DFT results

Task: estimate the PBEsol on r2SCAN geometries result for W-site Hf in amorphous W36Si14N50 (averaged over the different sites) (remark: not checked against measurements; a learned potential made the glass; sites were chosen for an easy hop of the host's atom).
Answer: vacancy exchange barrier with a neighboring W vacancy 1.34 eV

Task: estimate the RPBE on r2SCAN geometries result for P on W's site in amorphous W2C (mean over sites) (remark: not checked against measurements; a learned potential made the glass; some hops end in hardly any well; only 2 sites gave a value; sites were chosen for an easy hop of the host's atom).
Answer: vacancy exchange barrier with a neighboring W vacancy 0.76 eV and relative activation energy for vacancy hopping vs W (barrier difference less binding) 0.75 eV